Formula & Case & Method & Remark & Result \\
\hline
HexSH adsorbed on 4H-SiC(0001), with one OH on each top Si atom & molecular adsorption, coverage 0.56 nm⁻² & ωB97M-V//r2SCAN+rVV10 & not checked against measurements; an idealized termination & adsorption energy (negative if bound) -0.66 eV \\
HexSH adsorbed on hydroxylated monoclinic ZrO2(-111), with 4.5 bridging OH per nm² & molecular adsorption, coverage 0.75 nm⁻² & RPBE-D3//r2SCAN+rVV10 & not checked against measurements; at best metastable, as a reacted form is lower in r2SCAN+rVV10 & adsorption energy (negative if bound) -1.12 eV \\
Si(OMe)4 adsorbed on hydroxylated α-Al2O3(0001), with 15.3 bridging OH per nm² & molecular adsorption, coverage 0.73 nm⁻² & ωB97M-V//r2SCAN+rVV10 & not checked against measurements & adsorption energy (negative if bound) -0.90 eV \\
MeOH adsorbed on bare wurtzite ZnO(10-10) & molecular adsorption, coverage 0.75 nm⁻² & RPBE-D3//r2SCAN+rVV10 & - & adsorption energy (negative if bound) -1.32 eV \\
AlBr3 adsorbed on Mo(111) & - & rev-vdW-DF2 & this method missed its lab check; some starts fell apart, so it may be short-lived & adsorption energy (negative if bound) -4.18 eV; formation energy (against Al(s), HBr(g) and H2(g)) -7.18 eV \\
RuO4 adsorbed on Al-terminated RuAl(100) precovered with 22.3 Ru per nm² & A = 1.07 nm² & optB88-vdW//rev-vdW-DF2 & the same calculation in rev-vdW-DF2 missed its lab check on clean surfaces; the program warned about an electronic state; it may split as it lands; the layer is metastable & adsorption energy (negative if bound) -8.40 eV \\
ClF3 on F- and NH-terminated β-Si3N4(0001) (6.0 and 6.0 per nm², respectively) & molecular adsorption, coverage 0.67 nm⁻² & ωB97M-V//r2SCAN+rVV10 & not checked against measurements & adsorption energy (negative if bound) -0.38 eV \\
HCl adsorbed on Si0.5Ge0.5(100)-(2×1), with one Cl on each dimer atom & coverage 0.82 per nm², intact & ωB97M-V//r2SCAN+rVV10 & not checked against measurements; one random arrangement of the alloy & adsorption energy (negative if bound) -0.16 eV \\
HfCl4/a-HfO2, clean amorphous surface & molecular adsorption, coverage 0.84 nm⁻² & RPBE-D3//r2SCAN+rVV10 & not checked against measurements; partly dissociated, with a bond stretched by over 18%; one small patch, and a learned potential made the glass; at best metastable, as a reacted form is lower in r2SCAN+rVV10 & adsorption energy (negative if bound) -2.88 eV \\
TiBr4 on a distorted clean cubic TaN(100) surface & molecular adsorption, coverage 0.65 nm⁻² & r2SCAN+rVV10 & this method missed its lab check; the thin slab distorts; the surface is metastable, as it has a lower form & adsorption energy (negative if bound) -5.30 eV \\
HCl adsorbed on hydroxylated rutile SnO2(110), with 4.7 terminal OH and 4.7 bridging OH per nm² & molecular adsorption, coverage 0.78 nm⁻² & RPBE-D3//r2SCAN+rVV10 & not checked against measurements; depends on the slab's thickness; at best metastable, as a reacted form is lower in r2SCAN+rVV10 & adsorption energy (negative if bound) -0.41 eV \\
atomic O adsorbed on bare bixbyite In2O3(111) & coverage 0.56 per nm² & HSE06-D3//r2SCAN+rVV10 & not checked against measurements; a bond of the surface opens & adsorption energy (negative if bound) -2.09 eV; adsorption energy (against half a free O2 molecule) 0.63 eV \\
Si(CH3)3(OC(CH3)(CHC(CH3)(O)))* on Co(0001) & - & optB88-vdW//rev-vdW-DF2 & the same calculation in rev-vdW-DF2 missed its lab check & adsorption energy (negative if bound) -1.98 eV; formation energy (against CH4(g), H2O(g), SiH4(g) and H2(g)) 3.55 eV \\
H2O adsorbed on fluorinated anatase TiO2(001), with 4.7 terminal F per nm² & molecular adsorption, coverage 0.78 nm⁻² & r2SCAN+rVV10 & not checked against measurements; the real surface's reconstruction is left out & adsorption energy (negative if bound) -1.04 eV \\
HN(CH3)2 on the silicon-terminated IrSi(011) surface, Miller index referred to axes b < a < c & - & optB88-vdW//rev-vdW-DF2 & the same calculation in rev-vdW-DF2 missed its lab check & adsorption energy (negative if bound) -1.70 eV; formation energy (against CH4(g), NH3(g) and H2(g)) 0.18 eV \\
MeSH adsorbed on bare TiN(100) & coverage 0.86 per nm², intact & r2SCAN+rVV10 & this method missed its lab check & adsorption energy (negative if bound) -0.80 eV \\
adsorbed HCl on bare Cu(111) & molecular adsorption, coverage 1.14 nm⁻² & vdW-DF2 & the same calculation in r2SCAN+rVV10 missed its lab check & adsorption energy (negative if bound) -0.16 eV \\
atomic Cl on the (2×1)-reconstructed silicon (100) surface whose dimers each carry one NH2 and one H, with NH2 always on the same side of the row & areal density of adsorbates: 0.85 nm⁻² & RPBE-D3//r2SCAN+rVV10 & not checked against measurements; a self-trapped state could be lower; the gap nearly closes, so it's sensitive to the cell and method; a bond of the surface opens & adsorption energy (negative if bound) -2.05 eV; adsorption energy (against half a free Cl2 molecule) -0.75 eV \\
MoO2Cl2 adsorbed on the Si-terminated (112) surface of tetragonal MoSi2 & - & RPBE//rev-vdW-DF2 & the same calculation in rev-vdW-DF2 missed its lab check; some starts fell apart, so it may be short-lived & adsorption energy (negative if bound) -1.40 eV; formation energy (against Mo(s), HCl(g), H2O(g) and H2(g)) -2.14 eV \\
Zr(NMe2)4 adsorbed on bare NiAl(110) & molecular adsorption, coverage 1.08 nm⁻² & r2SCAN+rVV10 & this method missed its lab check & adsorption energy (negative if bound) -2.54 eV \\
(3-aminopropyl)triethoxysilane adsorbed on amorphous Si2N2O with 1.7 NH2, 3.4 OH and 3.4 NH per nm² & molecular adsorption, coverage 0.85 nm⁻² & rev-vdW-DF2//r2SCAN+rVV10 & not checked against measurements; one small patch, and a learned potential made the glass; the surface is metastable, as it has a lower form & adsorption energy (negative if bound) -1.36 eV \\
cyclo[CH2CH2CH2CH2CHCH] adsorbate on the Si-terminated (110) surface of Mo3Si & - & rev-vdW-DF2 & this method missed its lab check & adsorption energy (negative if bound) -0.63 eV; formation energy (against CH4(g) and H2(g)) 4.60 eV \\
MeOH adsorbed on bare NiSi(010), in the setting Pnma, whose b is the shortest axis & molecular adsorption, coverage 0.89 nm⁻² & r2SCAN+rVV10 & not checked against measurements; the thin slab distorts; the surface is metastable, as it has a lower form & adsorption energy (negative if bound) -1.11 eV \\
Al(C2H5)2Cl on the mixed aluminum/rhodium-terminated RhAl (110) surface & - & optB88-vdW//rev-vdW-DF2 & the same calculation in rev-vdW-DF2 missed its lab check & adsorption energy (negative if bound) -1.77 eV; formation energy (against Al(s), CH4(g), HCl(g) and H2(g)) -0.27 eV \\
cyclo[CH2CH2CH2CH2CH2CH2] adsorbed on Mo/N-terminated β-Mo2N(001) & - & RPBE//rev-vdW-DF2 & the same calculation in rev-vdW-DF2 missed its lab check & adsorption energy (negative if bound) 0.39 eV; formation energy (against CH4(g) and H2(g)) 5.10 eV \\
cyclo-CH(SiI3)CHCHCHCH adsorbed on the Co/Si-terminated CoSi(100) surface & - & rev-vdW-DF2 & this method missed its lab check & adsorption energy (negative if bound) -2.32 eV; formation energy (against HI(g), SiH4(g), CH4(g) and H2(g)) 1.49 eV \\
SiH3Cl adsorbed on Ir(111)-(2×2)-O with 0.25 ML O in fcc hollows & molecular adsorption, coverage 0.98 nm⁻² & RPBE & not checked against measurements; at best metastable, as a reacted form is lower in r2SCAN+rVV10 & adsorption energy (negative if bound) -0.02 eV \\
NH2 adsorbed on Ru(0001)-(2×2)-O with 0.25 ML O in hcp hollows & molecular adsorption, coverage 0.99 nm⁻² & rev-vdW-DF2 & not checked against measurements & adsorption energy (negative if bound) -3.14 eV \\
SiCl4 adsorbed on α-cristobalite SiO2(101) with 4.9 F per nm² & coverage 0.61 per nm², intact & CCSD(T)-corrected RPA+rSE//r2SCAN+rVV10 & not checked against measurements & adsorption energy (negative if bound) -0.31 eV \\
SiH2I2/CoSi2(111) adsorption system, bare substrate with Si-Co-Si trilayer termination & molecular adsorption, coverage 0.91 nm⁻² & vdW-DF2 & not checked against measurements; at best metastable, as a reacted form is lower in r2SCAN+rVV10 & adsorption energy (negative if bound) -0.44 eV \\
SiMe3(NMe2) adsorbed on bare InP(110) & molecular adsorption, coverage 0.68 nm⁻² & ωB97M-V//r2SCAN+rVV10 & the same calculation in r2SCAN+rVV10 missed its lab check & adsorption energy (negative if bound) -1.30 eV \\
adsorbed N2O on bare Rh(111) & molecular adsorption, coverage 1.01 nm⁻² & r2SCAN+rVV10 & this method missed its lab check; at best metastable, as a reacted form is lower in r2SCAN+rVV10 & adsorption energy (negative if bound) -0.72 eV \\